DFT results

Compound, Symmetry, System, Method, Remark, Result
N₂ on amorphous HfO₂ with fluorine at 6.7 per nm², -, "not dissociated, surface concentration 0.84E14 cm-2", r2SCAN+rVV10, "one small patch, and a learned potential made the glass; the surface is metastable, as it has a lower form", net charge of the adsorbed species by Bader partitioning 0.03 e; vacuum-level change caused by the adsorbate -0.24 eV
volume diffusion of titanium in rhodium, -, -, r2SCAN, this method missed its lab check, E_m of the substitutional Ti–Rh vacancy pair 2.00 eV
bixbyite In₂O₃, "Ia3̄, No. 206", "magnesium-nitrogen pair (Mg_{In}–N_{O}), charge +1, spin 1/2, on the In site with 6 O at a mean 2.19 Å, about C1 symmetry, nucleus: O with 1 N at 1.37 Å and 1 Mg at 2.12 Å, 1.37 Å from the atom with the most spin", PBEsol on HSE06 geometries, -, ¹⁷O hyperfine coupling (A_xx + A_yy + A_zz)/3 -11.8 MHz; anisotropic part b of the ¹⁷O hyperfine interaction (A∥ = a_iso + 2b) -41.6 MHz; nuclear quadrupole coupling constant of ¹⁷O -10.4 MHz; spin density integrated over the atom's Voronoi cell 0.247 electrons
BN, F-43m, "Mg on B's site next to Mg on B's site, charge -1, spin 1/2, about C2v symmetry", DD-PBE0 on HSE06 geometries, -, integrated spin density summed over all B sites -0.02 electrons; integrated spin density summed over all Mg sites 0.03 electrons; integrated spin density summed over all N sites 0.99 electrons
bare Ta(110), -, "ordered monolayer of the thiol C7H8S (R-SH → RS* + ½ H2, R = benzyl), 5.21 molecules per nm², 2 per cell", BEEF-vdW on rev-vdW-DF2 geometries, not checked against measurements, energy of reaction per attached molecule starting from the unfunctionalised substrate and the gas (negative if downhill) -2.23 eV; work function Φ of the uncoated substrate 5.01 eV
reaction Hf(N(CH3)2)3(Cp)* → Hf(N(CH3)2)2(Cp)* + N(CH3)2* on Hf/N-terminated HfN(100), -, -, rev-vdW-DF2, this method puts whole depositions too far uphill, ΔE_rxn (species adsorbed separately) -0.96 eV
aqueous-phase scission of the silicon–oxygen bond in Si(OH)₃-OSi(OH)₃ (a molecular model for SiO₂) by H₃PO₄, -, "2 additional explicit water molecules, 1 M etchant, associative mechanism", LC-ωPBE-D3(BJ)/SMD//B3LYP-D4, this method missed its lab check, "effective activation Gibbs energy at 25 °C (maximum rise above the lowest preceding minimum, reactants included) 72.3 kJ mol⁻¹; log10 of the reaction rate per bond in 1/s from the Eyring equation at 25 °C with 1 M etchant 0.1"
amorphous In-Ga-Zn-O (In:Ga:Zn = 5:1:6), -, "Zn atom (bonded to 4 O; 4.00 Å from the defect) at an O vacancy (charge 0; the missing O was bonded to 4 Zn; nearest metals Zn at 1.5 Å, Zn at 1.6 Å, Zn at 1.7 Å, Zn at 2.9 Å and Zn at 3.2 Å)", HSE06 on r2SCAN geometries, "such values missed their lab check; a learned potential made the glass; the sign means little, as η is near 1", ⁶⁷Zn NMR quadrupolar coupling parameter C_Q -22.3 MHz
AlN, -, "lithium-titanium pair (Li_{Al}–Ti_{Al}), charge state +1, total spin 1, approximate point group C1", r2SCAN on HSE06 geometries, the ground state is unsure, integrated spin density summed over all Al sites -0.01 electrons; integrated spin density summed over all Li sites 0.07 electrons; integrated spin density summed over all N sites 1.94 electrons; integrated spin density summed over all Ti sites 0.00 electrons
"shorted parallel-plate capacitor made of (0001)-oriented WZ ZnO and (111)-oriented, carbon-terminated TaC electrodes", -, "t_FE = 8 cation layers, TaC (rock salt) strained to the FE, abrupt interfaces, single domain", r2SCAN+rVV10, "the same calculation in HSE06 missed its lab check; carriers spilled into the film in r2SCAN+rVV10, so barriers and fields reflect a pinned band edge, not the interface", electron Schottky barrier height with polarization pointing away from the interface -1.26 eV; electron Schottky barrier height with polarization pointing toward the interface 0.62 eV; hole barrier height for polarization directed away from the interface 2.43 eV; p-type Schottky barrier with polarisation pointing towards the interface 0.56 eV
GaP (F-43m) with 6.25% of the P atoms replaced by Te (1.5×10²¹ cm⁻³), -, "without spin-orbit coupling, periodic arrangement of neutral dopant atoms, undoped bulk r2SCAN cell dimensions", LAK on r2SCAN geometries, the same calculation in HSE06 missed its lab check; the sampled k-points may miss some valleys, Fermi level position above the VBM 2.505 eV; m*_opt (electrons) 0.426 m_0; Drude plasma frequency 2.24 eV
"Al₂O₃ (amorphous, 7.2 surface OH per nm²)", -, "W atom (in a molecule with no bond to the surface; bonded to 6 C) of intact adsorbed W(CO)6, surface coverage 0.90 nm⁻²", PBEsol ΔSCF on r2SCAN+rVV10 geometries, "its lab check passed, but had no case like this; one small patch, and a learned potential made the glass; the surface is metastable, as it has a lower form; its calibration, in a metal, may not carry over; a bond of the surface opens; less sure for a transition metal in a compound", "W 4f7/2 binding energy (referenced to the vacuum level of the adsorbate-free surface, calibrated to one measured line) 37.07 eV"
the reaction NH3* → NH2* + H* on Mo(321) precovered with 14.4 NH per nm², -, 1.11 nm² cell, rev-vdW-DF2, the search may have missed a lower arrangement of the layer, TS N···H distance (bond cleavage) 1.32 Å; magnitude of the imaginary frequency at the transition state in the rigid-slab approximation 1214 cm-1; net Bader charge on the adsorbate in the activated complex -0.25 e; ZPE correction to the forward barrier -0.14 eV
bare rutile SnO2(110), -, "ordered monolayer of the phosphonic acid C6H7O3P (R-PO(OH)2 → RPO3H* + H*, R = phenyl, H* on a surface anion), 3.11 molecules per nm², 2 per cell", optB88-vdW on rev-vdW-DF2 geometries, "not checked against measurements; sensitive to the slab's thickness; a proton has passed between the heads, so the equation gives their average form", energy of reaction per attached molecule starting from the unfunctionalised substrate and the gas (negative if downhill) -3.75 eV
reaction Ir(acac)3(g) + 3/4 CH3OH(g) → Ir(s) + 3 Hacac(g) + 3/4 CO(g), -, "Hacac: acetylacetone (enol), acac: acetylacetonate", ωB97M(2) with measured sublimation enthalpies, the same calculation in ωB97M-V missed its lab check, heat of reaction at 298 K (ΔH) 0.36 eV
amorphous Ga-Zn oxide (Ga:Zn = 2:1), -, "O atom (bonded to 3 Ga; 3.31 Å from the defect) at an O vacancy (charge +2; the missing O was bonded to 2 Ga and 1 Zn; nearest metals Ga at 2.1 Å, Zn at 2.1 Å, Ga at 2.5 Å, Zn at 2.8 Å and Ga at 3.1 Å)", r2SCAN, "not checked against measurements; a learned potential made the glass; includes a lasting rearrangement of the glass; without the cell's charged background, about 0.2 eV higher per unit of positive charge; with the core hole its sign may differ", initial-state chemical shift of the O 1s binding energy from its mean in the defect-free film 0.08 eV; initial-state ΔBE(O 1s) vs. the same atom without the defect -0.02 eV
3R-MoS2, R3m, Sr on Mo's site, DD-RSH-CAM, a further charge may be stable; a charge may not be stable, lowest stable charge state -2 e
a Si vacancy near the interface of SiO2 on Si(111), -, "4.7 Å into the Si from interface 2, at a site bonded to 4 Si", HSE06, one site in one model, "net spin polarization N↑ − N↓ in charge state 0 0.00 μB; d(Si–Si), shortest across the vacancy in the 0 charge state 2.67 Å"
the reaction CH3CH2OH* → CH3CHOH* + H* on Ru(0001) precovered with 3.1 Me-amd per nm², -, "1.59 nm² cell, Me-amd: N,N'-dimethylacetamidinate", RPBE//rev-vdW-DF2, "the reactant is unbound in this method, so this means little", activation energy from the adsorbed reactant 1.65 eV
Hacac adsorbed on Ni/Si-terminated NiSi(010) (axes b < a < c), -, Hacac: acetylacetone (enol), rev-vdW-DF2, this method missed its lab check on binding energies, harmonic free energy of adsorption at 10 Pa and 200 °C -0.73 eV; harmonic free energy of adsorption at 10 Pa and 300 °C -0.41 eV; harmonic free energy of adsorption at 10 Pa and 400 °C -0.09 eV
previously adsorbate-free (110) face of rutile-structure GeO₂ in which 2 bromine atoms take the place of each of 5.6 oxygen atoms per nm², -, 1.07 nm² surface cell, r2SCAN+rVV10, "a rebuilt layer, which a real surface needn't reach; from a provisional projection; sensitive to the slab's thickness", mean Br-Ge ICOHP for added Br bonded to 1 Ge -6.38 eV; mean Br-Ge bond order (ICOBI) for added Br bonded to 1 Ge 0.92
stepped W(110) surface with a single Al adatom at a close-packed step, -, -, transition-state theory on r2SCAN+rVV10, this method missed its lab check on barriers; the slab's magnetism may be an artefact, hopping rate per path for step descent at 25 °C 0.00021 s⁻¹; hopping rate per path for step descent at 100 °C 0.43 s⁻¹; hopping rate per path for step descent at 250 °C 2600 s⁻¹; hopping rate per path for step descent at 400 °C 320000 s⁻¹
bare β-Si3N4(0001), -, "reaction ZrCp(NMe2)3 → Zr(C5H5)(NMe2)2* + NMe2* (dissociative adsorption), 1.50 nm² supercell", r2SCAN+rVV10, -, newly formed Zr–N bond distance in the final state 2.41 Å; newly formed N–Si bond distance in the final state 1.73 Å
YAG (Y₃Al₅O₁₂), -, "scandium-for-yttrium substitution (Sc_{Y}), atoms exchanged with reservoirs of the pure elements", rev-vdW-DF2 with HSE06 band edges, not checked against measurements, formation energy ΔE_f with the Fermi level at the center of the bandgap 0.68 eV; preferred defect charge q with the electron chemical potential at mid-gap 0.00 e
single Zn atom adsorbed on Re(0001), -, -, transition-state theory on r2SCAN+rVV10, "this method missed its lab check on barriers; only a scale, as the barrier is under 3 kT", hopping rate per path in the easiest direction at 400 °C 1.8e+11 s⁻¹
bare (111)-oriented silver surface, -, "surface Ag atom (bonded to H and 9 Ag; level with the adsorbate-free surface's top heavy atom; one of 4 alike) beside the adsorbed product of the step H2 → H* + H* (H2 dissociates at a bond to H), surface coverage 0.87 nm⁻²", RPBE ΔSCF on r2SCAN+rVV10 geometries, the product may have lower forms, "Ag 3d5/2 BE (vs. E_F, one-point calibration to experiment) 368.28 eV; Ag 3d5/2 binding energy shift relative to the substrate peak -0.04 eV"
baddeleyite (ZrO₂), -, "gold-for-zirconium substitution (Au_{Zr}), charge -2, spin 1/2, about C1 symmetry, nucleus: Zr with 7 O at 2.07 to 2.30 Å, 3.05 Å from the atom with the most spin", DD-PBE0 on HSE06 geometries, -, spin density integrated over the atom's Voronoi cell -0.001 electrons
the reaction Cu(hfac)(cod)* → Cu(cyclo[CH2CH2CHCHCH2CHCHCH])(hfac)* + H* on Al-terminated θ-CuAl2(001) precovered with 21.9 Cu per nm², -, "1.83 nm² cell, cod: 1,5-cyclooctadiene, hfac: hexafluoroacetylacetonate", harmonic transition-state theory on r2SCAN+rVV10//rev-vdW-DF2, "the same calculation in rev-vdW-DF2 missed its lab check on clean surfaces' barriers; the surface itself rearranges; the layer rearranges into a lower form than its reference; an adsorbed state may be short-lived; it may split as it lands; the barrier may be far too high, as the path may not begin at the reactant's lowest pose; counts from the reactant's rearranged layer; the top may be too high, as its layer is in a higher form than the reactant's; the layer is metastable; may be too fast, as any rise to the separated fragments isn't counted", log10 of the rate constant of the forward reaction in s⁻¹ at 200 °C 5.5; log10 of the rate constant of the forward reaction in s⁻¹ at 300 °C 6.7; log10 of the rate constant of the forward reaction in s⁻¹ at 400 °C 7.6
polar orthorhombic (Pca21) HfO2 with Lu on 6.25% of the cation sites and compensating vacancies on 1.56% of the O sites, -, "(111) film at +2% biaxial strain, one quasi-random Hf30Lu2O63 cell, single domain, axis 1 the long one and 3 along the polarization as counted from fluorite", PBEsol, not checked against measurements, C44 77 GPa; C55 59 GPa; C66 101 GPa
amorphous In-Ga-Zn-O (In:Ga:Zn = 4:2:3), -, "O atom (bonded to 3 In and 1 Zn; 2.56 Å from the defect) at an O vacancy (charge 0; the missing O was bonded to 1 In, 1 Ga and 2 Zn; nearest metals Ga at 1.5 Å, Zn at 1.7 Å, Zn at 2.1 Å, In at 2.4 Å and Zn at 3.4 Å)", LAK on r2SCAN geometries, such values missed their lab check; a learned potential made the glass, ¹⁷O quadrupole coupling constant (C_Q) 2.74 MHz
"GaEt3 adsorbed on Ge(100)-(2×1), with one Cl on each dimer atom", -, "coverage 0.78 per nm², reacted: split into GaC4H10Cl (with Cl from the surface, on Cl) and C2H5 (on Ge), 1 Ga-C bond opened", rev-vdW-DF2//r2SCAN+rVV10, not checked against measurements; other products may be lower, adsorption energy of the reacted state relative to the gas-phase molecule (negative if exothermic) -1.53 eV
amorphous In-Ga-Zn-O (In:Ga:Zn = 10:1:1), -, "O atom (bonded to 2 In and 2 Zn; 2.64 Å from the defect) at an O vacancy (charge +2; the missing O was bonded to 2 In and 1 Zn; nearest metals Zn at 1.9 Å, In at 2.2 Å, In at 2.3 Å, In at 3.2 Å and In at 3.5 Å)", r2SCAN, "not checked against measurements; a learned potential made the glass; without the cell's charged background, about 0.2 eV higher per unit of positive charge; with the core hole its sign may differ", initial-state chemical shift of the O 1s binding energy from its mean in the defect-free film 0.52 eV; initial-state ΔBE(O 1s) vs. the same atom without the defect 0.76 eV